DFT results

Formula & Space group & System & Functional & Remark & Result \\
\hline
α-quartz silica & P3₂21, No. 154 & B_Si–Kᵢ, charge +1, spin 1/2, about C1 symmetry, nucleus: Si with 4 O at 1.60 to 1.62 Å, 3.78 Å from the atom with the most spin & r2SCAN on HSE06 geometries & - & net spin on the atom (in its Voronoi cell) 0.000 electrons \\
fluorinated (1̄11) surface of monoclinic HfO₂ with 18.3 F atoms per nm² & - & surface F atom (bonded to 2 Hf; 1.3 Å below the adsorbate-free surface's top heavy atom) beside intact adsorbed Si(OEt)4, coverage 0.76 per nm² & r2SCAN+rVV10 & the surface is metastable, as it has a lower form; a bond of the surface opens & shortest bond length F-Hf 2.03 Å; longest bond length F-Hf 2.12 Å \\
corundum (aluminum oxide) & - & C_Al–La_Al, charge +2, spin 1/2, about C1 symmetry, nucleus: Al with 6 O at 1.84 to 1.97 Å, 3.75 Å from the atom with the most spin & PBEsol on HSE06 geometries & - & net spin on the atom (in its Voronoi cell) 0.013 electrons \\
diamond cubic silicon & - & S_Si–Fᵢ, charge 0, spin 1/2, about Cs symmetry, nucleus: F with 1 Si at 1.62 Å, part of the defect, 3.24 Å from the atom with the most spin & DFT-HSE06 & probably depends on the cell's size; sensitive to the k-mesh; rough, as it's sensitive to the k-mesh; in a test radical the isotropic part was over 25% off the all-electron value & isotropic ¹⁹F hyperfine coupling a 37.1 MHz; axial ¹⁹F hyperfine coupling b (A∥ = a + 2b) 2.79 MHz \\
Cu(CH3NC(CH2)NCH3) adsorbed on Al/Cu-terminated θ-CuAl2(101) & - & - & RPBE//rev-vdW-DF2 & the same calculation in rev-vdW-DF2 missed its lab check & formation energy (against Cu(s), CH4(g), NH3(g) and H2(g)) 5.63 eV \\